V2B3 in #63 by time-dependent LDA → position of the main maximum of −Im(1/ε) in TD-DFT 24.9 eV
Hg2SeS in #160 by HSE06+D3 → crystallographic density Dx 8.01 g/cm3, energy relative to the most stable decomposition products 13 meV/atom
LiH3SO5 in R3 by a learned potential, harmonic, on a structure that the potential relaxed and DFT didn't → lowest Γ-point optical phonon frequency from a machine-learned potential (negative if imaginary) 52 1/cm, MLIP highest zone-center phonon frequency without the non-analytical correction 3021 1/cm, minimum phonon frequency over cell-doubling q-points with a machine-learned interatomic potential (negative values denote imaginary frequencies) 28 1/cm, most negative phonon frequency (MLIP, 0 if no imaginary modes) 0 1/cm, highest phonon frequency from a machine-learned interatomic potential 3041 1/cm, MLIP-predicted mean phonon wavenumber 859 1/cm
BaPt2Zn2 in I4/mmm by GGA-PBEsol → heat of formation -0.59 eV per atom
Tl3TmU5O18 in #2 by r²SCAN (remark: 4f moments left out) → net magnetic moment μ 0.00 Bohr magnetons per atom
Mg3Al2C2 in #166 by r²SCAN → heat of formation -0.05 eV per atom
Na8PdBi7Sb2 in Pm, wavelength: 633, thickness: 10 by r²SCAN → minimum plasma frequency over polarization directions 0.69 eV, median-to-maximum ratio of the plasma frequencies along the three principal axes 0.87, spectral width of the transparent region above the lowest plasmon frequency 0.00 eV, reflectance at 633 nm 66 %, −ε1/ε2 at 633 nm 2.25, perceptual lightness L* 84
Ca2PdH4 in I4/mmm by r²SCAN → atomic volume 12.4 Å³/atom
NaLi4InO4 in #12 by r2SCAN+rVV10 → computed VBM–CBM gap 3.71 eV
LuScPd2 in #225 by GGA-PBEsol → heat of formation -0.89 eV per atom
NaPbF3 in R3c by HSE06 → computed minimum direct energy gap 5.77 eV
CaPt3Si2 in #191 by r²SCAN → crystallographic density Dx 11.10 g/cm3, cohesive energy Ec 5.65 eV per atom, DOS at EF 0.52 per eV per atom
ZrBe2As in #129 by r²SCAN → heat of formation -0.09 eV per atom
Zr3Nb2Sn4 in P63/mcm by a learned potential, quasi-harmonic to first order, on a structure that the potential relaxed and DFT didn't → MLIP-predicted CLTE at room temperature, averaged over the three axes 8.7 10⁻⁶/K, mean linear thermal expansion coefficient from 300 to 1000 K predicted by a machine-learning potential 9.0 10⁻⁶/K, thermodynamic Grüneisen parameter at room temperature computed with a machine-learned interatomic potential 1.75, thermal pressure coefficient αK_T at room temperature (MLIP) 3.33 MPa/K, a-axis CTE at room temperature (MLIP) 9.2 10⁻⁶/K, MLIP-predicted axial thermal expansion coefficient αb at room temperature 9.2 10⁻⁶/K
rocksalt silver chloride in #225, gap: HSE06, wavelength: 589, thickness: 500 by r2SCAN+rVV10 with independent particles and HSE06's gap → IPA optical dielectric constant 4.38 [experiment: electronic permittivity = 4.04 (NaCl type)]
Sr2SiSe3S in #4 by r2SCAN+rVV10 → net magnetic moment μ 0.00 Bohr magnetons per atom
TiRuB in #189 by GGA-PBEsol → ρ(300 K) 63.8 μΩ·cm
kieserite-type MgSeO4·H2O by r²SCAN → net magnetic moment μ 0.00 Bohr magnetons per atom
RuAsTe in #14 by r²SCAN → static dielectric constant κ 30.6
NaYO2 (sodium yttrium oxide) in #166 by GGA-PBEsol → heat of formation -2.85 eV per atom
Na3YF6 in R3 by r²SCAN → net magnetic moment μ 0.00 Bohr magnetons per atom
Al3NbO6 in #160, temperature: 300, grain: 20 by Boltzmann equation in r2SCAN → direction-averaged lattice contribution to the thermal conductivity at room temperature from Boltzmann transport theory at the r2SCAN level 17.53 W/mK, lattice thermal conductivity κL at room temperature with 20 nm grains (r2SCAN) 7.7 W/mK
NaBe4AlP4 in #119 by r2SCAN+rVV10 → static dielectric constant κ 20.2
Cu2BeCl4 in I-42m by r²SCAN → atomic volume 20.1 Å³/atom